crystal & symmetry & theory & result \\
\hline
Cu₁₀HfCa & Pmmm & r²SCAN & interband contribution to ε2 at 3 eV 8.8; interband contribution to ε2 at 5 eV 5.6 \\
Zn₄AuSc & P6/mmm & r²SCAN & interband contribution to ε2 at 3 eV 13; interband contribution to ε2 at 5 eV 7.2 \\
Au₂Ca₃ & R3̄ & r²SCAN & interband contribution to ε2 at 3 eV 2.1; interband contribution to ε2 at 5 eV 4.7 \\
Zn₂Pd₄Ti₃ & C2/m & r²SCAN & interband contribution to ε2 at 0.5 eV 41; interband contribution to ε2 at 0.75 eV 40; interband contribution to ε2 at 1 eV 44; interband contribution to ε2 at 1.25 eV 36; interband contribution to ε2 at 1.5 eV 29; interband contribution to ε2 at 2 eV 22 \\
LaSr₂Se₃ & C2/m & r2SCAN+rVV10 & interband contribution to ε2 at 0.5 eV 0.53; interband contribution to ε2 at 0.75 eV 0.75; interband contribution to ε2 at 1 eV 0.64; interband contribution to ε2 at 1.25 eV 0.65; interband contribution to ε2 at 1.5 eV 1.2; interband contribution to ε2 at 2 eV 1.1 \\
Ni₂BaP₄ & Fddd & r²SCAN & interband contribution to ε2 at 3 eV 12; interband contribution to ε2 at 5 eV 7.5 \\
La₂AsBr₂ & P3̄m1 & r2SCAN+rVV10 & interband contribution to ε2 at 0.5 eV 0.05; interband contribution to ε2 at 0.75 eV 0.39; interband contribution to ε2 at 1 eV 0.36; interband contribution to ε2 at 1.25 eV 0.52; interband contribution to ε2 at 1.5 eV 3.6; interband contribution to ε2 at 2 eV 1.6 \\
Cu₄Nd₃Ge₄ & Immm & r²SCAN & interband contribution to ε2 at 0.5 eV 29; interband contribution to ε2 at 0.75 eV 19; interband contribution to ε2 at 1 eV 16; interband contribution to ε2 at 1.25 eV 16; interband contribution to ε2 at 1.5 eV 24; interband contribution to ε2 at 2 eV 15 \\
PdNb₂Ti & F4̄3m & r²SCAN & interband contribution to ε2 at 0.5 eV 101; interband contribution to ε2 at 0.75 eV 95; interband contribution to ε2 at 1 eV 79; interband contribution to ε2 at 1.25 eV 62; interband contribution to ε2 at 1.5 eV 59; interband contribution to ε2 at 2 eV 51 \\
Sr2Ag3AlGe4 & P-4m2 & r²SCAN & interband contribution to ε2 at 0.5 eV 41; interband contribution to ε2 at 0.75 eV 26; interband contribution to ε2 at 1 eV 17; interband contribution to ε2 at 1.25 eV 10; interband contribution to ε2 at 1.5 eV 8.3; interband contribution to ε2 at 2 eV 14 \\
Ga₄Zn₃Mg₄ & P2/m & r²SCAN & interband contribution to ε2 at 3 eV 12; interband contribution to ε2 at 5 eV 2.8 \\
TaNb6Ir & Pm-3 & r²SCAN & interband contribution to ε2 at 3 eV 18; interband contribution to ε2 at 5 eV 13 \\
Y3Mg2Au3Zn & Amm2 & r²SCAN & interband contribution to ε2 at 3 eV 7.3; interband contribution to ε2 at 5 eV 6.7 \\
HfMoCu & P4/nmm & r²SCAN & interband contribution to ε2 at 0.5 eV 26; interband contribution to ε2 at 0.75 eV 20; interband contribution to ε2 at 1 eV 23; interband contribution to ε2 at 1.25 eV 25; interband contribution to ε2 at 1.5 eV 24; interband contribution to ε2 at 2 eV 25 \\
SnAu₆Ag₅ & Immm & r²SCAN & interband contribution to ε2 at 0.5 eV 129; interband contribution to ε2 at 0.75 eV 49; interband contribution to ε2 at 1 eV 28; interband contribution to ε2 at 1.25 eV 18; interband contribution to ε2 at 1.5 eV 11; interband contribution to ε2 at 2 eV 7.1 \\
ScCo2Ge2 & I4/mmm & r²SCAN & interband contribution to ε2 at 3 eV 16; interband contribution to ε2 at 5 eV 9.7 \\
Ag₂Sr₃Si₄ & C2/m & r²SCAN & interband contribution to ε2 at 3 eV 12; interband contribution to ε2 at 5 eV 6.2 \\
Rh₅Nb₂Ta & Pbam & r²SCAN & interband contribution to ε2 at 3 eV 27; interband contribution to ε2 at 5 eV 13 \\
Ga₄Ca₅ & C2/m & r²SCAN & interband contribution to ε2 at 3 eV 5.9; interband contribution to ε2 at 5 eV 5.6 \\
Rh₄Fe₃Sc & P4/mmm & r²SCAN & interband contribution to ε2 at 0.5 eV 34; interband contribution to ε2 at 0.75 eV 25; interband contribution to ε2 at 1 eV 27; interband contribution to ε2 at 1.25 eV 25; interband contribution to ε2 at 1.5 eV 27; interband contribution to ε2 at 2 eV 34 \\
Sn₄Au₄Ba₃ & Immm & r²SCAN & interband contribution to ε2 at 3 eV 7.3; interband contribution to ε2 at 5 eV 6.2 \\
Ag₅S₂F & Cm & r²SCAN & interband contribution to ε2 at 3 eV 5.9; interband contribution to ε2 at 5 eV 6.4 \\
Be₁₅Cu₂Hf₂ & R3̄m & r²SCAN & interband contribution to ε2 at 3 eV 13; interband contribution to ε2 at 5 eV 10 \\
GaMnCrNb & F4̄3m & r²SCAN & interband contribution to ε2 at 3 eV 28; interband contribution to ε2 at 5 eV 11 \\
PtRu₃Ti₄ & Pmmm & r²SCAN & interband contribution to ε2 at 0.5 eV 65; interband contribution to ε2 at 0.75 eV 36; interband contribution to ε2 at 1 eV 26; interband contribution to ε2 at 1.25 eV 22; interband contribution to ε2 at 1.5 eV 23; interband contribution to ε2 at 2 eV 26 \\
DyIr3B2 & P6/mmm & r²SCAN & interband contribution to ε2 at 3 eV 19; interband contribution to ε2 at 5 eV 10 \\
Zn₅Pd₆Ti & P2/m & r²SCAN & interband contribution to ε2 at 0.5 eV 68; interband contribution to ε2 at 0.75 eV 43; interband contribution to ε2 at 1 eV 35; interband contribution to ε2 at 1.25 eV 32; interband contribution to ε2 at 1.5 eV 30; interband contribution to ε2 at 2 eV 25 \\
AlZn₃Ag₂ & C2/m & r²SCAN & interband contribution to ε2 at 3 eV 9.1; interband contribution to ε2 at 5 eV 2.3 \\
Al₂Zn₂La & I4/mmm & r²SCAN & interband contribution to ε2 at 0.5 eV 31; interband contribution to ε2 at 0.75 eV 29; interband contribution to ε2 at 1 eV 33; interband contribution to ε2 at 1.25 eV 31; interband contribution to ε2 at 1.5 eV 26; interband contribution to ε2 at 2 eV 24 \\
YRhPt2Ge2 & P-3m1 & r²SCAN & interband contribution to ε2 at 0.5 eV 26; interband contribution to ε2 at 0.75 eV 23; interband contribution to ε2 at 1 eV 31; interband contribution to ε2 at 1.25 eV 29; interband contribution to ε2 at 1.5 eV 23; interband contribution to ε2 at 2 eV 13 \\
Zr₂GeN & P6₃/mmc & r²SCAN & interband contribution to ε2 at 0.5 eV 51; interband contribution to ε2 at 0.75 eV 36; interband contribution to ε2 at 1 eV 28; interband contribution to ε2 at 1.25 eV 25; interband contribution to ε2 at 1.5 eV 19; interband contribution to ε2 at 2 eV 16 \\
Sn₂RuSr & P2₁/m & r²SCAN & interband contribution to ε2 at 3 eV 8.8; interband contribution to ε2 at 5 eV 6.5 \\